According to r2SCAN, a-InGaZnO$_{4}$ with interstitial H (charge +1, as a hydroxyl whose O is bonded to Zn at 2.04 Å, Zn at 2.09 Å, In at 2.15 Å, with the next O 1.88 Å from H) (remark: a learned potential made the glass; this method's wavenumbers just missed their lab check) has an ω(O-H), harmonic stretch of 3291 cm⁻¹, an O–H bond length of 0.987 Å and a Bader charge on H of 0.61 e.